## PrHg2 (P6/mmm)
DFT (r2SCAN) results
remark: not the ground state
magnetic moment: 0.83 μB per atom

## Na2V3O8 (P4bm)
PBE+U results
magnetic moment: 0.08 μB per atom

## CrMnTe2 (P-3m1)
DFT-PBE results
magnetic moment: 1.89 μB per atom

## Rb2Ag4Co2O5 (P2_1/c)
DFT (r2SCAN) results
magnetic moment: 0.00 μB per atom

## Ta5VB4 (P-3m1)
DFT-PBE results
magnetic moment: 0.00 μB per atom

## MnCo7 (P4/mmm), +4.5% strain along the [100] axis, no transverse cell relaxation
DFT-PBEsol results
magnetic moment: 1.64 μB per atom

## Mn2CoNi (Pmmm)
DFT-PBE results
magnetic moment: 0.01 μB per atom

## Na2YV5O15 (Cmmm)
PBE+U results
magnetic moment: 0.00 μB per atom